Computed values

Task: estimate the PBEsol on HSE06 geometries result for interstitial B in diamond cubic Si in Fd-3m (charge 0, spin 1/2, about Cs symmetry, nucleus: Si with 4 Si at 2.35 to 2.36 Å, 5.61 Å from the atom with the most spin, mean of 2 alike) (remark: this charge is never the stable one; the isotropic part lacks core polarization).
Answer: Fermi-contact hyperfine coupling a for silicon-29 -23.9 MHz and anisotropic ²⁹Si hyperfine constant b (A∥ = a + 2b) -2.08 MHz